{"formula": "NbFeNi2", "sg": "I4/mmm", "xc": "DFT-HSE06", "calculated band gap [eV]": 0.00}
{"formula": "orthorhombic NbFeGe", "sg": "Pnma", "case": "(010) slab, 3.8 Å film", "xc": "r²SCAN+rVV10", "calculated band gap [eV]": 0.00}
{"formula": "tetragonal Ni4S", "sg": "P-421c", "case": "(001) slab, 5.0 Å film", "xc": "MS1", "calculated band gap [eV]": 0.00}
{"formula": "LuB2C2", "sg": "P4/mbm", "xc": "PBEsol+D3(BJ)", "calculated band gap [eV]": 0.00, "experimental value": "LuB2C2 (phase not stated): band gap = 0 eV (a metal, no gap)"}
{"formula": "HfTiInN", "sg": "P-3m1", "xc": "DFT-HSE06", "calculated band gap [eV]": 0.00}
{"formula": "monoclinic Au7Ag5", "sg": "C2/m", "case": "(010) slab, 8.6 Å film", "xc": "BEEF-vdW", "calculated band gap [eV]": 0.00}
{"formula": "tetragonal MgRh4Ge6", "sg": "I-42m", "case": "(001) slab, 13.6 Å film", "xc": "DFT-HSE06", "calculated band gap [eV]": 0.00}
{"formula": "hexagonal WRh3", "sg": "P63/mmc", "case": "(10-10) slab, 9.4 Å film", "xc": "DFT-HSE06", "calculated band gap [eV]": 0.00}
{"formula": "Cu3In", "sg": "P63/mmc", "xc": "DFT-HSE06", "calculated band gap [eV]": 0.00}
{"formula": "NiPS", "sg": "P21/c", "case": "(010) surface, 5.5 Å film", "xc": "HSE12s", "remark": "doubtful", "calculated band gap [eV]": 0.32}
{"formula": "tetragonal Hf2Au3", "sg": "I4/mmm", "case": "(110) slab, 9.8 Å film", "xc": "DFT-HSE06", "calculated band gap [eV]": 0.00}
{"formula": "Cs2IrClBr5", "sg": "I4mm", "case": "(100) surface, 7.4 Å film", "xc": "BEEF-vdW", "calculated band gap [eV]": 0.00}